Computed values

Compound; Space group; System; Functional; Remark; Result
γ-lithium orthophosphate; -; -3% biaxial strain parallel to (001), zero out-of-plane strain; GGA-PBEsol; doubtful; directionally averaged hole effective mass (harmonic mean) 3.313 m0
GeSiTi; C2/m; +2.4% (001) biaxial strain; revTPSS; doubtful: the result may have an error that comes from the set-up or the analysis; "E_strain 3.702 meV/atom; average of the two in-plane principal stresses (tension taken as positive) 5.830 GPa"